PdCuTe2Se2 [P2], 4 + 4 superlattice by DFT-PBEsol → E_f -0.19 eV per atom
AgCaSr [Cmcm, no. 63] by DFT-r2SCAN → E_f -0.15 eV per atom
Ba2Sr3Pt [Immm] by DFT-PBEsol → E_f -0.30 eV per atom
BSc2 [Fd-3m, no. 227] by DFT-PBEsol → E_f -0.01 eV per atom
LaO8Ta2Y [Cm, no. 8], 1 + 1 superlattice by SevenNet-l3i5 (machine-learned potential) → E_f -3.21 eV per atom
CoMoRhW [Pmmm, no. 47], 2 + 2 superlattice by DFT-PBEsol → E_f -0.09 eV per atom
AlTe [P63/mmc, no. 194] by r2SCAN+D3(BJ)-ATM → E_f -0.21 eV per atom
CuNiP4U2 [P21/m, no. 11], 2 + 2 superlattice by PET-OMat-S (machine-learned potential) → E_f -0.73 eV per atom
AgBrGa2S3 [Cm, no. 8] by PET-OMAD-S (machine-learned potential) → E_f -0.63 eV per atom
ordered Ta0.5Nb0.5PtSe3Te [P3m1, no. 156], 1 + 1 superlattice by r2SCAN+D3(BJ) → E_f -0.55 eV per atom
FPSrZn [P4/nmm, no. 129] by mBEEF → E_f -2.06 eV per atom
VPdPt4 [C2/m] by DFT-PBEsol → E_f -0.31 eV per atom